Si on the Mo site at the coincidence interface between tetragonal MoSi2(110) and Ti-terminated TiN(111), one antisite atom per 0.71 nm², 4:9 coincidence of surface cells, 0.1° rotation, TiN strained by 0.9% and 0.6% / DFT-r2SCAN (remark: not checked against measurements; an idealized interface, with no sites tried inside the TiN) / ΔE_seg for the lowest-energy segregation site, bulk MoSi2 substitutional reference (negative = attractive) -3.77 eV
amorphous MgSiO3, one Ar atom / rev-vdW-DF2 on r²SCAN+rVV10 geometries (remark: not checked against measurements; a learned potential made the glass; in some cells a lower path may be missing, or one of the path's saddles is unconfirmed, so the barrier may be too low) / median permeation barrier over 5 cells (highest point on the lowest-barrier path through the glass, relative to the free gas) 3.56 eV / median E_a for diffusion (highest transition state on the easiest route through the glass vs. the most stable site, n = 5 cells) 2.84 eV
amorphous In-Ga oxide (In:Ga = 1:2), Ga atom (bonded to 5 O at 1.85 to 2.06 Å) (the lower in coupling of 2 such), defect-free, quenched sample 5 / HSE06 on r²SCAN geometries (remark: such values missed their lab check; a learned potential made the glass) / ⁷¹Ga quadrupole coupling C_Q (eQV_zz/h) -22.0 MHz
vanadium aluminum carbide (P63/mmc), lanthanum on the vanadium site (La_{V}) / DFT-r2SCAN (remark: not checked against measurements) / solution energy of La relative to bulk La and bulk V 5.26 eV
HfO2 in the tetragonal P42/nmc structure with In replacing 6.25% of the cations, charge-balanced by vacancies on 1.56% of the O sites, lattice-matched to the polar phase's (111) plane under +2% biaxial strain, own minimum-energy orientation, cation disorder from a single Hf30In2O63 SQS / DFT (LDA) (remark: the same calculation in r2SCAN+rVV10 missed its lab check; the tetragonal cell is distorted, and is tetragonal only on average) / energy difference from the polar Pca2_1 film, E − E_film(Pca2_1) 24.3 meV per formula unit
Ti diffusion along the Cu(111)/β-Si3N4(0001) coincidence interface, 9:1 heterointerface supercell, azimuthal angle 0°, misfit strain of -0.3% and -0.3% accommodated in Si3N4 / RPBE (remark: the same calculation in r2SCAN missed its lab check; an idealized interface) / E(substitutional Ti) − E(most stable Ti state there) 0.00 eV / E(Ti_Cu + V_Cu pair) − E(most stable Ti state there) 0.23 eV / ΔE_int for Ti (interstitial or interstitialcy, relative to the most stable Ti state there) 0.51 eV
gaseous PCl3, name: phosphorus trichloride / binary-encounter-Bethe (BEB) theory on Hartree-Fock orbitals with an ωB97M-V threshold (remark: this method missed its lab check) / maximum total electron-impact ionization cross section 12.0 Å²
amorphous In-Ga-Zn oxide (In:Ga:Zn = 1:3:6), 21 Ga atoms, defect-free, quenched sample 5 / DFT-r2SCAN (remark: not checked against measurements; a learned potential made the glass) / width (standard deviation) of the distribution of initial-state 1s shifts over gallium atoms 0.20 eV / lowest initial-state Ga 1s core-level shift (CLS) with respect to the mean binding energy -0.45 eV / highest initial-state Ga 1s binding energy minus the mean for the same atoms 0.42 eV
4H-silicon carbide (P63mc), platinum on the silicon site (Pt_{Si}), 4H polytype, charge +1, spin 1/2, on the hexagonal site of Si, about Cs symmetry, nucleus: C with 3 Si at 1.86 to 1.87 Å and 1 Pt at 2.07 Å, 2.07 Å from the atom with the most spin / DFT-HSE06 / principal ¹³C hyperfine coupling constant of smallest magnitude 21.2 MHz / intermediate-magnitude principal value of the ¹³C hyperfine tensor 21.2 MHz / A(¹³C) principal value (largest in magnitude) 92.5 MHz / part of the ¹³C hyperfine constant a_iso due to core-electron spin polarization -26.9 MHz
galena (lead sulfide) (Fm-3m), nickel at an interstitial site (Ni_{i}) / DD-RSH-CAM (remark: this charge state isn't settled) / shortest Ni–S bond length, q = +2 2.39 Å
wurtzite AlN (P63mc), Pt on Al's site, charge 0, spin 3/2, about C3v symmetry, nucleus: N with 4 Al at 1.89 to 1.91 Å, 3.11 Å from the atom with the most spin / DD-PBE0 on HSE06 geometries / ¹⁴N Fermi contact hyperfine constant 2.00 MHz / axial part b of the ¹⁴N hyperfine interaction (A∥ = a_iso + 2b) 0.49 MHz / ¹⁴N nuclear quadrupole coupling constant 0.06 MHz / net spin within the atom's Voronoi cell 0.030 electrons
the reaction CNH* → CN* + H* on Al/Cu-terminated θ-CuAl2(101) / harmonic transition-state theory on rev-vdW-DF2 (remark: this method missed its lab check on barriers; a much lower path may exist) / log10 of the forward rate constant in s⁻¹ at 200 °C 3.2 / log10 of the forward rate constant in s⁻¹ at 300 °C 5.2 / log10 of the forward rate constant in s⁻¹ at 400 °C 6.7 / 300 °C reverse rate constant per site at unit coverages, log10(k/s⁻¹) 3.2
Fe(110) with an adatom, reaction Fe(hfac)* → Fe(hfac)(g) at the added Fe atom (originally bonded to 4 Fe), 1.44 nm² cell / rev-vdW-DF2//r²SCAN+rVV10 (remark: not checked against measurements; another spin state is close in energy) / desorption energy of the volatile etch product 4.52 eV
cubic strontium titanate (Pm-3m), bromine on the oxygen site (Br_{O}) / DD-RSH-CAM / shortest Br–Ti bond length, q = +1 2.39 Å / Br displacement from the ideal lattice site, charge state +1 0.32 Å
fluorinated anatase TiO2 (101) with 5.2 terminal F per nm² plus 5.2 bridging F per nm², C atom (bonded to H and 2 C) of intact adsorbed acetylacetone (enol), surface coverage 0.86 nm⁻² / r²SCAN ΔSCF on r²SCAN+rVV10 geometries (remark: its lab check passed, but had no case like this; a bond of the surface opens) / C 1s core ionization energy (relative to the vacuum level of the surface with no adsorbate, calibrated using one experimental peak) 291.35 eV
Sr-doped polar orthorhombic Hf0.25Zr0.75O2 (Pca2₁) with Sr on 6.25% of cation sites and charge-compensating vacancies on 3.12% of O sites, zero stress, single Zr23Hf7Sr2O62 SQS, homogeneous polarization switching via Pbcm, O ions crossing the cation planes / HSE06 on r²SCAN+rVV10 geometries (remark: not checked against measurements) / polarisation switching barrier 147.3 meV per formula unit
α-cristobalite SiO2(101) surface with 2.4 trimethylsiloxy groups/nm² and 2.4 OH/nm², etch step (*O)Si(CH3)3 + HF(g) + NH3(g) → (*O)SiF(CH3)2 + CH4(g) + NH3(g) (HF replacing CH3, with NH3 as the proton's relay), in-plane supercell area: 1.63 nm2 / r²SCAN+rVV10 (remark: not checked against measurements; a proton is already shared or passed in the adsorbed state) / pre-reaction coadsorption energy of both molecules, negative when bound -1.56 eV
N(CH3)2 on Al/Rh-terminated RhAl(110) with 11.9 preadsorbed Al atoms/nm², periodic surface cell of 1.01 square nanometres / rev-vdW-DF2 (remark: this method missed its lab check on clean surfaces) / formation energy taking CH4(g), NH3(g) and H2(g) as reference states 0.38 eV / adsorption energy relative to that on the clean surface (positive = destabilized) -0.97 eV
wurtzite gallium nitride, cadmium on the gallium site (Cd_{Ga}), charge -1, atom: N with 3 Ga at 1.89 to 1.90 Å and 1 Cd at 2.18 Å, 2.2 Å from the defect / DFT-r2SCAN / ground-state Bader charge of N -1.59 e / Δq_Bader(N) relative to the pristine bulk 0.02 e
MoF6 adsorbed on hydroxylated β-Ga2O3(010) with 5.8 terminal OH and 5.8 bridging OH per nm², coverage 0.73 per nm², reacted: split into MoOF5 (with O from the surface, on Ga) and F (on Ga), 1 Mo-F bond opened / r²SCAN+rVV10 (remark: not checked against measurements; other products may be lower) / energy of reactive adsorption from the gas phase, negative for exothermic adsorption -1.61 eV
MoO2Cl2 on Mo3Si(110) with Si termination and an O precoverage of 16.3 per nm², periodic surface cell of 1.35 square nanometres / rev-vdW-DF2 (remark: the surface itself rearranges; the layer rearranges into a higher form than its reference, and a lower one may exist; an adsorbed state may be short-lived; it may split as it lands; the layer has a lower arrangement that the search missed; the search may have missed a lower arrangement of the layer; may include a further rebuilding of the surface) / shortest interfacial O–Si bond, adsorbate O to surface Si 1.63 Å / Mo–Cl bond length in the adsorbate 2.23 Å / longest Mo–O bond in the adsorbed species 1.89 Å
W(NtBu)2(NMe2)2 adsorbed on bare bixbyite Y2O3(111), molecular adsorbate, areal density 0.52 nm⁻² / r²SCAN+rVV10 (remark: not checked against measurements) / E_slab+ads − E_slab − E_ads,free -2.76 eV
indium arsenide (F-43m), shear plane (111), shear direction [1-10], remaining stresses zero / DFT-r2SCAN / relative change in shear-plane spacing at 21% shear strain -0.1 % / relative change in shear-plane spacing at 24.5% shear strain -0.3 % / relative change in shear-plane spacing at 28% shear strain -0.6 % / relative change in shear-plane spacing at 31.5% shear strain -0.9 % / relative change in shear-plane spacing at 35% shear strain -1.3 % / relative change in shear-plane spacing at 38.5% shear strain -1.8 %
substitutional Al on an Mo site at the coincidence interface between tetragonal MoSi2(110) and O-terminated α-quartz SiO2(0001), one solute per 1.59 nm² of interface, lattice-matched at 9:7 surface cells with a 19° twist, mismatch strain of 4.4% and 4% taken up by SiO2 / DFT-PBEsol (remark: the same calculation in r2SCAN missed its lab check; an idealized interface, with no sites tried inside the SiO2; the partner has distorted; the conductor would break within itself first; the fracture surfaces are metastable; the bare oxygen-rich face may have a lower form) / Rice-Wang change in work of separation per solute atom, solute on the MoSi2 fracture surface (negative if embrittling) -0.58 eV